First-principles data

orthorhombic strontium zirconium oxide (001) [Pnma, #62], d_slab = 11.5 Å
functional: DFT-PBEsol
E_surf: 1.22 J/m2

tetragonal vanadium(IV) sulfide (100) [P42/mnm, #136], d_slab = 14.2 Å
functional: DFT-PBEsol
mean density of states in a window of roughly ±0.2 eV centred on E_F: 0.799 states/eV per atom

Cu2InAlO4 [C2/m]
functional: DFT-PBE
elastic Debye temperature θ_D: 442.2 K

MgHgIn4S8 [F-43m]
functional: DFT (LDA)
remark: doubtful: it includes the strain energy of another functional's geometry
formation energy: -0.78 eV per atom

trigonal ordered AlAs0.5Sb0.5 [P3m1, #156], neutral missing As atom (V_As) (site 2 of 3), relative to the pure elements, supercell of 48 atoms
functional: DFT-r2SCAN
remark: doubtful: it includes the strain energy of another functional's geometry
defect formation energy: 4.06 eV

monoclinic GeSi2N4 [P21/m, #11], vanadium-for-Ge substitution, substituted fraction x = 1/4
functional: DFT-PBEsol
unit-cell parameter a: 7.776 Å
b-axis lattice constant: 2.970 Å
unit-cell parameter c: 7.804 Å
mean dopant–neighbour distance over the 4 closest atoms: 1.847 Å
relative change in mean atomic volume: 0.681 %

trigonal In2GaAs2Sb (11-20) [P3m1, #156], d_slab = 6.6 Å
functional: DFT (LDA)
E_vac − E_CBM: 4.56 eV

monoclinic ordered Zr0.25Hf0.25Ti0.5O2 [P2, #3]
functional: DFT-PBE
calculated density: 5.238 g/cm3
mean NN distance: 1.963 Å
unit-cell parameter a: 5.511 Å
b-axis lattice constant: 5.523 Å
unit-cell parameter c: 5.818 Å
cell angle beta (conventional cell): 118.0 °

monoclinic CoPtSi2 (001) [P21, #4], d_slab = 9.4 Å
functional: DFT-PBEsol
mean density of states in a window of roughly ±0.2 eV centred on E_F: 0.571 states/eV per atom

HfZrO4 [P-4m2], Sc substituting for Zr, 1 in 4
functional: SevenNet-l3i5 (machine-learned potential)
substitution energy E_sub: 2.09 eV

sulphotsumoite (Bi3Te2S), neutral S antisite on the Bi site (S_Bi) (next to 3 S), relative to the pure elements, supercell of 36 atoms
functional: optB88-vdW
remark: doubtful: it includes the strain energy of another functional's geometry
defect formation energy: 1.54 eV

orthorhombic LiBiSeTe (100) [Pmn21, #31], d_slab = 8.9 Å
functional: rev-vdW-DF2
remark: doubtful: it includes the strain energy of another functional's geometry
E_surf: 0.35 J/m2